DFT results

Formula, Symmetry, Functional, Remark, Result
Pnma GeSe(100) on P21/m TiS3(001), -, r2SCAN+rVV10 with HSE06 band edges, -, valence-band edge of the film above that of the substrate 0.611 eV; conduction-band edge of the film above that of the substrate 0.857 eV
InGaN2(010) [Pmc2_1] [wurtzite (10-10)]/GaSe(0001) [P-6m2], -, r2SCAN+rVV10, -, W_sep 0.439 J m-2; d_min (film–substrate) 3.19 Å; dipole potential step across the interface 0.368 eV
GaSb(110) [F-43m]/Ca2Si(011) [Pnma], -, r2SCAN+rVV10 with HSE06 band edges, -, valence-band edge of the film above that of the substrate -0.371 eV; conduction-band edge of the film above that of the substrate -0.433 eV
I-42d AgGaTe2(101) on P63mc GaN(11-20), -, r2SCAN+rVV10, -, W_sep 0.791 J m-2; d_min (film–substrate) 1.95 Å; dipole potential step across the interface 0.203 eV
ZnTiO3(0001) [R-3]/SrO(100) [Fm-3m], -, r2SCAN+rVV10, -, W_sep 1.23 J m-2; d_min (film–substrate) 1.91 Å; dipole potential step across the interface 0.771 eV
Mg(0001) [P6_3/mmc]/Np(010) [Pnma], -, r2SCAN+rVV10, -, W_sep 2.06 J m-2; d_min (film–substrate) 2.96 Å; contact potential difference 0.110 eV
Cu(001) on TeO2(100) (paratellurite structure), -, r2SCAN+rVV10 with HSE06 band edges, -, Schottky barrier height for electrons 1.75 eV
Pm-3m NdHg(110) on Fd-3m La2Hf2O7(110), -, r2SCAN+rVV10, -, d_min (film–substrate) 2.32 Å; dipole potential step across the interface 1.32 eV
HfSe2(0001) [P-3m1]/MgF2(110) [P4_2/mnm], -, r2SCAN+rVV10, -, W_sep 0.236 J m-2; d_min (film–substrate) 2.98 Å; dipole potential step across the interface 0.0245 eV
SrZrO3(110) [Pm-3m]/SnS(100) [Pnma], -, r2SCAN+rVV10 with HSE06 band edges, -, valence-band edge of the film above that of the substrate -2.73 eV; conduction-band edge of the film above that of the substrate 0.891 eV
monolayer MoS2 supported on Cd(10-10), -, r2SCAN+rVV10, -, E_vac(with sheet) − E_vac(without sheet) 0.437 eV
NbIr3(110) [Pm-3m]/ScVO4(101) [I4_1/amd] stack, -, r2SCAN+rVV10 with HSE06 band edges, this method failed a lab check: a barrier's change between two metals on one substrate, Schottky barrier height for electrons 0.302 eV; Schottky barrier height for holes 3.84 eV
monolayer α-In2Se3 (octahedral In down) on NiSi2(111), -, r2SCAN+rVV10 with HSE06 band edges, "the sheet didn't stay whole; this method failed a lab check: a barrier's change between two contacts, against spectra", Schottky barrier height for electrons -0.368 eV; Schottky barrier height for holes 1.91 eV
Sm(0001) [P6_3/mmc]/MoS2(0001) [P6_3/mmc] stack, -, r2SCAN+rVV10 with HSE06 band edges, this method failed a lab check: a barrier's change between two metals on one substrate; 4f levels left out, Schottky barrier height for electrons 0.524 eV; Schottky barrier height for holes 0.922 eV
Cd(0001) [P6_3/mmc]/BaCu2O2(100) [I4_1/amd], -, r2SCAN+rVV10, -, d_min (film–substrate) 2.30 Å; dipole potential step across the interface 0.962 eV
MnPd(001) [P4/mmm]/Ca3WO6(001) [P2_1/c], -, r2SCAN+rVV10, -, d_min (film–substrate) 2.01 Å; dipole potential step across the interface 2.55 eV
1L-Bi2Te3/1L-HfNBr, -, r2SCAN+rVV10 with HSE06 band edges, -, conduction-band edge of the top layer above that of the bottom layer -0.956 eV
Sn(100) coating on Zr-ended CaZrO3(010), -, r2SCAN+rVV10 with HSE06 band edges, -, Schottky barrier height for electrons 1.93 eV
MgNi4Ga3, Im-3m, r2SCAN, -, formation energy -0.34 eV atom⁻¹
F-43m GaP(110) on R-3 MgTiO3(01-12), -, r2SCAN+rVV10, -, W_sep 0.586 J m-2; d_min (film–substrate) 1.93 Å; dipole potential step across the interface 0.986 eV
"LaZn(110) [Pm-3m]/SiSe2(110) [Ibam] stack, coincidence cell 2", -, r2SCAN+rVV10 with HSE06 band edges, this method failed a lab check: a barrier's change between two metals on one substrate, Schottky barrier height for electrons 0.618 eV; Schottky barrier height for holes 2.04 eV
RbTmS2(10-14) [R-3m]/CaPdF6(01-12) [R-3], -, r2SCAN+rVV10 with HSE06 band edges, 4f levels left out, valence-band edge of the film above that of the substrate 3.27 eV; conduction-band edge of the film above that of the substrate 2.01 eV
W(111) [Im-3m]/Te4O9(0001) [R-3], -, r2SCAN+rVV10, this method failed a lab check: work of separation, W_sep 3.62 J m-2
Ag(111) [Fm-3m]/RbPrSe2(0001) [R-3m] stack, -, r2SCAN+rVV10 with HSE06 band edges, this method failed a lab check: a barrier's change between two metals on one substrate; 4f levels left out, Schottky barrier height for electrons 2.43 eV; Schottky barrier height for holes 0.0872 eV
BaWO4(101) [I4_1/a]/MgSiN2(010) [Pna2_1], -, r2SCAN+rVV10, -, W_sep 0.831 J m-2; d_min (film–substrate) 1.78 Å; dipole potential step across the interface -2.60 eV
Mg0.125Zn0.875O/Mg0.25Cd0.125Zn0.625O on GaN(10−10), -, HSE06 with spin–orbit coupling, -, conduction-band edge of the second layer above that of the first layer -0.147 eV; theoretical energy gap of the first layer 2.74 eV; theoretical energy gap of the second layer 2.71 eV
orthorhombic La3Ga8, "Immm, No. 71", r2SCAN, -, net magnetic moment μ 0.00 μ_B/atom
F-43m CdS(110) on Fm-3m LiF(100), -, r2SCAN+rVV10, -, W_sep 0.244 J m-2; d_min (film–substrate) 2.50 Å; dipole potential step across the interface 0.959 eV
TiIr3(100) [Pm-3m]/InGaAs2(001) [P-4m2] [zincblende (100)], -, r2SCAN+rVV10, -, d_min (film–substrate) 2.47 Å; dipole potential step across the interface 0.607 eV
PdGa(100) [P2_13]/AgTaF6(001) [P4_2/mcm], -, r2SCAN+rVV10, -, d_min (film–substrate) 2.49 Å; dipole potential step across the interface -0.386 eV
"Fm-3m Th(110) on P63/mmc Na3As(10-10), fit 2", -, r2SCAN+rVV10, -, d_min (film–substrate) 3.10 Å; dipole potential step across the interface 1.19 eV
Mo(110) on LaScO3(010) (orthorhombic perovskite structure), -, r2SCAN+rVV10 with HSE06 band edges, -, Schottky barrier height for electrons 2.09 eV